DFT results

formula  space group  system  theory  lowest zone-centre optic mode frequency (negative when imaginary) [1/cm]
CaRh2TlSn  I4mm  at 5 GPa  r2SCAN  62.78